DFT results

tetragonal GaRh2CaGe in I4mm
functional: r2SCAN
permittivity at 633 nm (ε1): -0.75
permittivity at 633 nm (ε2): 18

cubic Ru4Cu3O12 in Im-3
functional: r²SCAN+U
permittivity at 633 nm (ε1): 6.8
permittivity at 633 nm (ε2): 7.3

monoclinic GaIn5Ag4 in C2/m
functional: r2SCAN
permittivity at 633 nm (ε1): -30
permittivity at 633 nm (ε2): 18

orthorhombic CuZr2P in Amm2
functional: r2SCAN
permittivity at 633 nm (ε1): 8.5
permittivity at 633 nm (ε2): 17

tetragonal AuIrSc2 in P4/mmm
functional: r2SCAN
permittivity at 633 nm (ε1): -3.6
permittivity at 633 nm (ε2): 9.1

tetragonal Ga2Ni6N in P4/mmm
functional: r2SCAN
permittivity at 633 nm (ε1): -0.89
permittivity at 633 nm (ε2): 14

tetragonal InZrRh2 in I4/mmm
functional: r2SCAN
permittivity at 633 nm (ε1): 7.5
permittivity at 633 nm (ε2): 22

cubic Cu6MgY12 in Im-3
functional: r2SCAN
permittivity at 633 nm (ε1): -4.3
permittivity at 633 nm (ε2): 16

trigonal Pt2MgLaGe2 in P-3m1
functional: r2SCAN
permittivity at 633 nm (ε1): 0.52
permittivity at 633 nm (ε2): 10

monoclinic AgPdSb4 in P21/c
functional: r2SCAN
permittivity at 633 nm (ε1): -5.8
permittivity at 633 nm (ε2): 29

rhombohedral AlNi8Sc3 in R3m
functional: r2SCAN
permittivity at 633 nm (ε1): -8.3
permittivity at 633 nm (ε2): 18

Pd5AlSb in P4/mmm
functional: r2SCAN
permittivity at 633 nm (ε1): -7.7
permittivity at 633 nm (ε2): 16